First-principles data

formula, space group, functional, bulk modulus [GPa]
rhombohedral Mg3Al2S6, "R3, No. 146", GGA-PBEsol, 40